First-principles data

DFT-r2SCAN gives amorphous InGaZnO$_4$ containing an O_i defect (charge 0, as a peroxide ion, with O bonded to Ga at 2.04 Å, Zn at 2.16 Å, In at 2.27 Å, and O bonded to Ga at 2.06 Å, Ga at 2.15 Å, In at 2.42 Å) (remark: a learned potential made the glass) a r(O–O) of 1.539 Å, a highest harmonic vibrational frequency of the defect atoms (host fixed) of 806 cm⁻¹ and an average net Bader charge on that O of -0.74 e.